Computed values

Calculations on AlAs<sub>2</sub>Ga<sub>2</sub>P (P3m1) with PW91 yield a directional harmonic mean hole mass ⟨1/m<sub>h</sub>*⟩⁻¹ of 0.143 mₑ.